Computed values

We ran DFT (r2SCAN) on an O atom (bonded to 2 In and 2 Zn; 2.76 Å from the defect) at an O vacancy holding two H (charge 0; as two H on metals; the missing O was bonded to 2 Ga and 1 Zn; nearest metals Ga at 1.9 Å, Zn at 2.1 Å, Ga at 2.2 Å, In at 3.4 Å and Ga at 3.7 Å) in a-InGaZnO4 (low density, 5.24 g/cc) (remark: such values missed their lab check; a learned potential made the glass) and found that its nuclear quadrupole coupling constant C_Q of ¹⁷O is -1.90 MHz and its electric-field-gradient (EFG) asymmetry η is 0.82. When an O atom (bonded to 1 In, 1 Ga and 1 Zn at 1.84 to 2.05 Å) in a-In–Ga–Zn–O with cation ratio In:Ga:Zn = 1:2:1 (defect-free, quenched sample 2) is calculated with HSE06 on r2SCAN geometries (remark: such values missed their lab check; a learned potential made the glass), the nuclear quadrupole coupling constant C_Q of ¹⁷O is 5.76 MHz.